DFT results

Calculations on the complex formed by fluorine in an interstitial position and a substitutional vanadium impurity at the silicon site in 4H-carborundum (4H polytype, charge -2, spin 1, on the hexagonal site of Si, about Cs symmetry, nucleus: C with 3 Si at 1.83 to 1.84 Å and 1 V at 2.03 Å, 2.03 Å from the atom with the most spin) with HSE06 hybrid DFT yield a principal ¹³C hyperfine coupling constant of smallest magnitude of -9.52 MHz, a ¹³C hyperfine principal value A2 (intermediate in magnitude) of -12.5 MHz, a principal ¹³C hyperfine coupling constant of largest magnitude of -12.7 MHz and a core-polarization correction to the ¹³C Fermi-contact hyperfine coupling of 1.28 MHz. With HSE06 hybrid DFT, we obtain for substitutional yttrium (Y_C) in diamond (carbon) (charge +2, spin 3/2, about C3v symmetry, nucleus: C with 4 C at 1.52 to 1.54 Å, 3.57 Å from the atom with the most spin, mean of 6 alike) (remark: the ground state is unsure) a principal ¹³C hyperfine coupling constant of smallest magnitude of 3.96 MHz, a ¹³C hyperfine principal value A2 (intermediate in magnitude) of 4.09 MHz, a principal ¹³C hyperfine coupling constant of largest magnitude of 6.57 MHz and a core-polarization correction to the ¹³C Fermi-contact hyperfine coupling of -0.67 MHz. Calculations on the vacancy-carbon pair (Vac_N–C_N) in boron nitride (space group F4̄3m, #216) (charge -1, spin 1/2, about Cs symmetry, nucleus: C with 4 B at 1.56 to 1.59 Å, part of the defect, 3.86 Å from the atom with the most spin) with HSE06 hybrid DFT yield a principal ¹³C hyperfine coupling constant of smallest magnitude of -2.00 MHz, a ¹³C hyperfine principal value A2 (intermediate in magnitude) of -3.88 MHz, a principal ¹³C hyperfine coupling constant of largest magnitude of -4.08 MHz and a core-polarization correction to the ¹³C Fermi-contact hyperfine coupling of -0.02 MHz. With HSE06 hybrid DFT, we obtain for the titanium-carbon pair (Ti_Zr–C_O) in baddeleyite (zirconium(IV) oxide) (charge +1, spin 1/2, on the O site with 3 Zr at a mean 2.09 Å, about C1 symmetry, nucleus: C with 1 O at 1.37 Å, 1 Ti at 1.97 Å and 2 Zr at 2.39 to 2.69 Å, part of the defect and with the most spin) (remark: this charge is never the stable one) a principal ¹³C hyperfine coupling constant of smallest magnitude of 1.16 MHz, a ¹³C hyperfine principal value A2 (intermediate in magnitude) of 11.7 MHz, a principal ¹³C hyperfine coupling constant of largest magnitude of 165 MHz and a core-polarization correction to the ¹³C Fermi-contact hyperfine coupling of -63.6 MHz.